Computed values

Q: What does HSE06 on r2SCAN geometries give for an In atom (bonded to 6 O; 2.62 Å from the defect) at an O vacancy (charge +2; the missing O was bonded to 4 In; nearest metals In at 2.1 Å, In at 2.3 Å, In at 2.5 Å, In at 2.6 Å and In at 3.3 Å) in amorphous In-Zn oxide (In:Zn = 2:1) (remark: such values missed their lab check, which had only other elements; a learned potential made the glass)?
A: The quadrupole coupling C_Q of ¹¹⁵In is -223 MHz.

Q: What does LAK on r2SCAN geometries give for an In atom (bonded to 6 O at 2.11 to 2.29 Å) in amorphous InGaZnO_x (In/Ga/Zn molar ratio 4/1/1) (sample 6, generated by quenching, no defect introduced) (remark: such values missed their lab check, which had only other elements; a learned potential made the glass)?
A: The quadrupole coupling C_Q of ¹¹⁵In is 112 MHz.

Task: estimate the LAK on r2SCAN geometries result for an In atom (bonded to 6 O; 2.98 Å from the defect) at interstitial H (charge +1; as a hydroxyl; nearest metals In at 2.5 Å, In at 2.6 Å, Ga at 2.6 Å, In at 3.0 Å and In at 3.3 Å) in amorphous In-Ga mixed oxide with a molar In-to-Ga ratio of 2:1 (remark: such values missed their lab check, which had only other elements; a learned potential made the glass).
Answer: quadrupole coupling C_Q of ¹¹⁵In 267 MHz

Task: estimate the DFT (r2SCAN) result for an In atom (bonded to 5 O; 2.31 Å from the defect) at an O vacancy (charge +2; the missing O was bonded to 3 In and 1 Zn; nearest metals In at 2.2 Å, In at 2.3 Å, Zn at 2.7 Å, In at 2.7 Å and In at 3.4 Å) in amorphous In-Zn oxide (In:Zn = 5:1) (remark: such values missed their lab check, which had only other elements; a learned potential made the glass).
Answer: quadrupole coupling C_Q of ¹¹⁵In 123 MHz and field-gradient asymmetry η 0.66